(0001) face of ruthenium with 25% of its hcp hollows filled by oxygen in a 2×2 superstructure, Ni atom (bonded to 4 C, and to 3 Ru of the surface) of intact adsorbed NiCp2, 0.99 nm⁻² coverage by RPBE ΔSCF on r²SCAN+rVV10 geometries (remark: not checked against measurements; partly dissociated, with a bond stretched by over 18%; less sure for a transition metal in a compound) => XPS chemical shift of Ni 2p3/2 vs. Ni bonded to 4 C in Ni(CO)4(g) (adsorbate-free surface work function added) -4.84 eV